Calculated properties

Formula & Case & Theory & Remark & Result \\
\hline
gaseous SiF3O & name: trifluorosiloxy radical & PBE0-D3(BJ)//ωB97X-D3(BJ) & not checked against measurements & IE_v 13.49 eV; EA (vertical) 3.53 eV; EA (adiabatic) 4.29 eV; anion vertical detachment energy 5.04 eV \\
clean Cu(100) single-crystal surface & ordered monolayer of the alkyne C10H18 (R-C≡CH → RCC* + ½ H2, R = octyl), 4.51 molecules/nm², 2 per cell & rev-vdW-DF2 & not checked against measurements & reaction energy per molecule relative to the uncoated surface and gas-phase molecules (negative = favorable) -1.62 eV; monolayer formation energy per unit area from the uncoated surface and the gas (negative if favourable) -7.3 eV/nm²; work function of the surface without the monolayer 4.81 eV \\
near-interface Si dangling bond backed by three O, SiO2 on Si0.75Ge0.25(001) strained to Si & 3.6 Å into the amorphous SiO2 from interface 2, total charge 0, reaction: Si-F + H2O → Si-OH + HF & HISS + transition-state theory with a kT/h prefactor & one path at one site in one model; not checked against measurements & log10 of the forward rate constant (s⁻¹) from the ZPE-corrected barrier at 125 °C -3.0; log10 of the forward rate constant (s⁻¹) from the ZPE-corrected barrier at 400 °C 3.7 \\
hydroxylated (0001) surface of wurtzite ZnO with 5.6 bridging OH groups per nm² & Cl atom (in Cl3Si; bonded to Si; one of 3 alike) of reacted SiCl4 (split into Cl3Si (on O) and Cl (on Zn)), adsorption density 0.92 nm⁻² & r2SCAN on r2SCAN+rVV10 geometries & the slab has an unscreened polarization field; other products may be lower & net Bader charge of the chlorine atom in the ground state -0.76 e; Bader charge of Cl with the core hole (hole charge included) 0.01 e; ΔN_Bader of the adsorbate (core-hole state minus ground state, overestimates charge transfer) 0.15; initial-state ΔBE(Cl 2p3/2) range across like atoms (max − min) 0.36 eV \\
monoclinic HfO2 & Li_Hf, N↑ − N↓ equivalent to 1 μB at q = 0 and 0 μB at q = -1 & HSE06 hybrid DFT & - & configuration-coordinate difference ΔQ between the q = 0 and q = -1 equilibrium geometries 3.61 amu^½ Å; largest shift in atomic position between the relaxed 0 and -1 charge states 0.27 angstrom \\
the reaction SiFN(CH3)2* → N(CH3)2* + SiF* on Si-terminated hexagonal MoSi2(10-11) & - & r2SCAN+rVV10//rev-vdW-DF2 & not checked against measurements & reaction energy relative to isolated adsorbed species, without coadsorbate interactions 0.05 eV \\
clean Au(111) single-crystal surface & ordered monolayer of the carboxylic acid C9H18O2 (R-COOH → RCOO* + ½ H2, R = octyl), 4.58 molecules/nm², 1 per cell & optB88-vdW on rev-vdW-DF2 geometries & not checked against measurements; without the herringbone reconstruction & reaction energy per molecule relative to the uncoated surface and gas-phase molecules (negative = favorable) -0.69 eV \\
an isolated pair of neutral Ti and Pt atoms & lowest electronic state found, relative to the separate atoms & scalar-relativistic ωB97M-V & not checked against measurements; lacks spin-orbit coupling, which matters here & E_int at R = 1.6 Å 3.537 eV; E_int at R = 1.8 Å -1.498 eV; E_int at R = 2 Å -3.079 eV \\